Crystal & Symmetry & System & Theory & Remark & Static dielectric constant & experimental value \\
\hline
tetragonal LaPO$_4$ & I4$_1$/a & on the lattice of LaAsO4 & r²SCAN+D3(BJ)-ATM & - & 22.1 & unstrained LaPO4 (P21/c): static permittivity 11.1 (ceramic, microwave frequency) \\
PbN3Cl & P21/m & - & PBEsol & - & 35.5 & - \\
rhombohedral Ga$_7$P$_4$As$_3$ & R3m & - & r²SCAN & - & 12.2 & - \\
ScCa2BiO6 & R3 & +1.12% shear strain between [0001] and [11-20] & PBEsol & - & 17.3 & - \\
tetragonal Ca$_2$AgInSe$_4$ & I$\bar{4}$2m & - & PBEsol & - & 8.6 & - \\
tetragonal Sr$_2$ScO$_3$H & I4mm & on the lattice of Sr2AlO3H & PBEsol & - & 14.0 & - \\
LiLu2O3H & Immm & - & PBEsol & - & 31.2 & - \\
orthorhombic Na$_2$TiSe$_3$ & Imm2 & on the lattice of Ag2TiSe3 & PBEsol & - & 7.1 & - \\
tetragonal Rb$_2$GeF$_4$Br$_2$ & I4/mmm & +0.75% biaxial strain in the (100) plane & PBEsol & - & 5.0 & - \\
rhombohedral TeSeO$_6$ & R$\bar{3}$ & +1.2% uniaxial strain along [0001] & PBEsol & doubtful & 20.1 & - \\
trigonal MgCd$_3$S$_3$Se & P3m1 & at 1 GPa & r²SCAN+D4 & - & 8.1 & - \\
monoclinic BaSrZnB$_2$O$_6$ & Cm & - & r²SCAN+D3(BJ) & - & 12.9 & - \\
α-V2O5 & Pmmn & +1.5% biaxial strain in the (100) plane & r²SCAN+D3(BJ) & - & 16.9 & unstrained V2O5 (Pmmn): static permittivity 13.8 \\
baddeleyite-type NbNO & P21/c & +0.5% biaxial strain in the (010) plane & r²SCAN & - & 29.8 & - \\
orthorhombic Ba$_4$SeSH$_4$ & Cmmm & - & PBEsol & - & 13.8 & - \\
monoclinic Mg$_4$GeSe$_3$S$_2$ & Cm & - & PBEsol & doubtful & 52.8 & - \\